DFT results

According to r²SCAN, In3Ga5O12 (space group Cm) has a rigidity modulus of 62 GPa and an elastic modulus (E) of 165 GPa.
At the r2SCAN+rVV10 level, AgMgInSe$_{3}$ (space group P$\bar{4}$, No. 81) shows a rigidity modulus of 14 GPa and an elastic modulus (E) of 38 GPa.